amorphous InGaZnO4 of low density (5.24 g/cm³), Zn atom (bonded to 4 O at 1.92 to 2.07 Å), defect-free, quenched sample 5 by HSE06 on r²SCAN geometries (remark: such values missed their lab check; a learned potential made the glass) => quadrupole coupling C_Q of ⁶⁷Zn -16.2 MHz
gaseous GaCl3(NMe3)⁺, doublet, in loosely held pieces, cation of: trichloro(trimethylamine)gallium by ωB97X-D3(BJ) => Hirshfeld charge on the Ga atom 0.55 e, least positive Hirshfeld charge on one Cl atom -0.18 e, most positive Hirshfeld charge on one Cl atom -0.11 e, Hirshfeld spin population on the Ga atom 0.00, Hirshfeld spin population on each Cl atom 0.00
densified form of amorphous SiO₂, reaction Si-O + H2O → Si-OH + H-O of one molecule with one Si-O bond, site selected as typical, Si–O distance 1.62 Å, first shell of 4 O for the attacked Si and 2 Si for the leaving O, Si–O–Si = 137° by r²SCAN+rVV10 (remark: the glass is a bond-switching model; other bonds change too) => zero-point correction to the energy of the molecule beside the bond before it reacts (relative to the free gas and the empty glass) 0.15 eV
SiBrCl₂ on a ScSi(010) surface terminated by both Sc and Si atoms (indexed with c < a < b) by optB88-vdW//rev-vdW-DF2 (remark: the same calculation in rev-vdW-DF2 missed its lab check; the program warned about an electronic state; some starts fell apart, so it may be short-lived) => formation energy (against HCl(g), SiH4(g), HBr(g) and H2(g)) -5.04 eV
free-standing (001) slab of nonpolar orthorhombic (Pbcn) Hf₀.₅Zr₀.₅O₂ with 6 cation layers, Miller indices referred to a 5.0 × 5.7 × 5.2 Å cell, alternating Hf and Zr planes, 1 H₂O adsorbed per 28 Å² cell on each surface by r²SCAN+rVV10 (remark: not checked against measurements) => mean cation Bader charge in cation layer 1 (counted from the surface, mean of both faces) 2.66 e, mean cation Bader charge in cation layer 2 (counted from the surface, mean of both faces) 2.67 e, mean cation Bader charge in cation layer 3 (counted from the surface, mean of both faces) 2.68 e
amorphous indium gallium zinc oxide with an atomic ratio of In:Ga:Zn = 2:1:2, O atom (bonded to 2 In and 1 Ga; 3.29 Å from the defect) at an O vacancy holding one H (charge -1; as H on metal; the missing O was bonded to 2 In, 1 Ga and 1 Zn; nearest metals Zn at 1.9 Å, In at 2.0 Å, In at 2.5 Å, Ga at 2.6 Å and Zn at 3.2 Å) by r²SCAN (remark: not checked against measurements; a learned potential made the glass; metals trap two of the electrons, and in HSE06 such forms are almost never as stable as charge +1; without the cell's charged background, about 0.2 eV higher per unit of positive charge; with the core hole its sign may differ) => initial-state O 1s binding-energy shift (relative to its element's mean in the defect-free film) -0.48 eV, initial-state O 1s binding-energy shift (relative to the same atom without the defect) -0.03 eV
an isolated pair of neutral Sn and Te atoms, lowest electronic state found, relative to the separate atoms by scalar-relativistic ωB97M-V (remark: not checked against measurements) => interaction energy (0.35 Å apart) 9507.7 eV, interaction energy (0.4 Å apart) 6645.1 eV, interaction energy (0.45 Å apart) 4828.6 eV, interaction energy (0.5 Å apart) 3583.6 eV, interaction energy (0.6 Å apart) 2032.3 eV, interaction energy (0.7 Å apart) 1191.4 eV
oxygen-vacancy–nitrogen complex near the interface of an amorphous HfO₂ film on amorphous InGa₃Zn₂O₈, 2.0 Å into the a-HfO₂ from interface 1 by HISS (remark: one site in one model; includes a wider rearrangement of the stack; the same calculation in HSE06 missed its lab check) => transition level above valence band of amorphous InGa3Zn2O8 (+4/-1) 3.35 eV